Computed values

Task: estimate the r2SCAN meta-GGA result for ZrO2 (Pca21) (temperature: 600).
Answer: relative weight of four-phonon processes in the scattering of heat-conducting phonons at 600 K (r2SCAN Boltzmann transport) 6 % and κ-weighted median phonon MFP (r2SCAN, BTE, 600 K) 12.6 nm

Q: What does r2SCAN meta-GGA give for rhombohedral barium titanate (temperature: 600)?
A: The relative weight of four-phonon processes in the scattering of heat-conducting phonons at 600 K (r2SCAN Boltzmann transport) is 12 % and the κ-weighted median phonon MFP (r2SCAN, BTE, 600 K) is 10.6 nm.